DFT results

OH-terminated amorphous SiO2 (4.1 OH nm⁻²), reaction O-[C3H9Si]* + Ru(EtCp)2 → O-Ru(EtCp)* + [C3H9Si]EtCp (Ru(EtCp)2 = bis(ethylcyclopentadienyl)ruthenium) at a full inhibitor layer of hexamethyldisilazane (bound by SiMe3(NHSiMe3) + H* → SiC3H9* + SiC3H11N; 2.8 per nm²), less one molecule per cell,, 10 Pa gas pressure, 1.45 nm² cell; transition-state theory on rev-vdW-DF2//r²SCAN+rVV10 (remark: not checked against measurements; a higher saddle may lie on the way; from a constrained structure, not a true saddle; one patch of a glass that a learned potential made; the separated products may be too high; the slab has a lower form; with estimated vibrations); log10 of the net rate per site in s⁻¹ at 150 °C, ignoring competing reactions -42.3; log10 of the net rate per site in s⁻¹ at 250 °C, ignoring competing reactions -34.8; log10 of the net rate per site in s⁻¹ at 350 °C, ignoring competing reactions -29.7
amorphous Al2O3 with 7.2 OH per nm², reaction ZnEt2 → ZnEt* + Et* (ZnEt2 = diethylzinc), 1.11 nm² cell, gas at 10 Pa; transition-state theory on optB88-vdW//r²SCAN+rVV10 (remark: r2SCAN+rVV10 missed its lab check on sticking probabilities; a higher saddle may lie on the way; a lower path may exist; one patch of a glass that a learned potential made; other bonds change too; the product can fall back, so it assumes a further step that takes 1 s; the product is barely a minimum; the slab has a lower form; with estimated vibrations); log10 of the net rate per site in s⁻¹ at 150 °C, ignoring competing reactions -16.7; log10 of the net rate per site in s⁻¹ at 250 °C, ignoring competing reactions -16.3; log10 of the net rate per site in s⁻¹ at 350 °C, ignoring competing reactions -15.9; log10 of the net rate per site in s⁻¹ at 450 °C, ignoring competing reactions -15.7
amorphous Si3N4 surface with 4.3 NH2 nm⁻² and 4.3 NH nm⁻², reaction [C5HF6O2]* + MoCl5 → Cl* + [C5HF6O2]MoCl4 at a full inhibitor layer of hexafluoroacetylacetone (enol) (bound by Hhfac + NH2* → C5HO2F6* + NH3; 1.7 per nm²), less one molecule per cell,, 10 Pa gas pressure, 1.16 nm² cell; transition-state theory on HSE06-D3(BJ)//r²SCAN+rVV10 (remark: not checked against measurements; a higher saddle may lie on the way; its edge-sharing tetrahedra may be unusually reactive; its electronic state is in doubt; one patch of a glass that a learned potential made; other bonds change too; the slab has a lower form; with estimated vibrations); log10 of the net rate per site in s⁻¹ at 250 °C, ignoring competing reactions -9.3; log10 of the net rate per site in s⁻¹ at 400 °C, ignoring competing reactions -7.1; log10 of the net rate per site in s⁻¹ at 550 °C, ignoring competing reactions -6.0
Cu(100), with half a layer of Cl in fourfold hollows (c(2×2)), reaction Cl* + H2 → H* + HCl, 10 Pa gas pressure, 1.01 nm² cell; transition-state theory on optB88-vdW//r²SCAN+rVV10 (remark: r2SCAN+rVV10 missed its lab check on barriers); log10 of the net rate per site in s⁻¹ at 150 °C, ignoring competing reactions -13.5; log10 of the net rate per site in s⁻¹ at 250 °C, ignoring competing reactions -10.4; log10 of the net rate per site in s⁻¹ at 350 °C, ignoring competing reactions -8.3; log10 of the net rate per site in s⁻¹ at 450 °C, ignoring competing reactions -6.8
bare (0001) face of ruthenium, reaction [C6H17N2Si]* + HfCpCl3 → Cl* + [C6H17N2Si]Hf(C5H5)Cl2* (HfCpCl3 = trichloro(cyclopentadienyl)hafnium) at a full inhibitor layer of bis(dimethylamino)dimethylsilane (bound by SiMe2(NMe2)2 → SiC6H17N2* + ½ H2; 1.9 per nm²), 10 Pa gas pressure, 1.57 nm² cell; transition-state theory on r²SCAN+rVV10 (remark: not checked against measurements; from a constrained structure, not a true saddle; the product can fall back, so it assumes a further step that takes 1 s; with estimated vibrations); log10 of the net rate per site in s⁻¹ at 150 °C, ignoring competing reactions -10.3; log10 of the net rate per site in s⁻¹ at 250 °C, ignoring competing reactions -11.1; log10 of the net rate per site in s⁻¹ at 350 °C, ignoring competing reactions -11.6
amorphous HfO2 with 6.7 OH per nm², reaction MoO2Cl2 → MoO2Cl* + Cl* at a full inhibitor layer of butanethiol (bound by BuSH + OH* → C4H9S* + H2O; 3.3 per nm²), less one molecule per cell,, 1.19 nm² cell, gas at 10 Pa; transition-state theory on ωB97M-V//r²SCAN+rVV10 (remark: not checked against measurements; from a constrained structure, not a true saddle; in the adsorbed product the ligand only bridges to the surface; one patch of a glass that a learned potential made; the product can fall back, so it assumes a further step that takes 1 s; with estimated vibrations); log10 of the net rate per site in s⁻¹ at 250 °C, ignoring competing reactions -1.4; log10 of the net rate per site in s⁻¹ at 400 °C, ignoring competing reactions -4.2; log10 of the net rate per site in s⁻¹ at 550 °C, ignoring competing reactions -5.9
bare W(110), reaction HfCl4 → HfCl3* + Cl* at a full inhibitor layer of methanethiol (bound by MeSH → CH3S* + ½ H2; 8.1 per nm²), less one molecule per cell,, 1.48 nm² cell, gas at 10 Pa; transition-state theory on rev-vdW-DF2//r²SCAN+rVV10 (remark: not checked against measurements; a higher saddle may lie on the way; a lower path may exist; a product has no bond to the surface, and might desorb; an unconfirmed saddle; other bonds change too; the inhibitors move aside, over an unknown barrier; the product can fall back, so it assumes a further step that takes 1 s; the reference layer relaxed to a lower form; with estimated vibrations); log10 of the net rate per site in s⁻¹ at 150 °C, ignoring competing reactions -8.1; log10 of the net rate per site in s⁻¹ at 250 °C, ignoring competing reactions -9.2; log10 of the net rate per site in s⁻¹ at 350 °C, ignoring competing reactions -10.0